Simulation summary

HfPd<sub>5</sub> in No. 65 | r2SCAN | density of electronic states at ε<sub>F</sub> 0.29 per eV per atom